Simulation summary

Task: estimate the r2SCAN+rVV10 result for Ca3RhBi2 [Pnma].
Answer: mean Ca Bader volume 15.7 Å^3, mean Rh Bader volume 28.9 Å^3 and mean Bi Bader volume 47.2 Å^3

Task: estimate the r2SCAN+rVV10 shifted to the HSE06 gap result for C20H31N8O11V3Zn2 [P1].
Answer: photon energy at which the direct absorption coefficient reaches 1 μm⁻¹ 4.15 eV, theoretical optical absorption onset relative to E_g 0.70 eV, photon energy at which the direct absorption coefficient reaches 10 μm⁻¹ 4.72 eV, α_dir(589 nm) 0.00 per μm and maximum theoretical PV efficiency for a 0.5-micrometer-thick absorber (direct absorption only) 0.2 %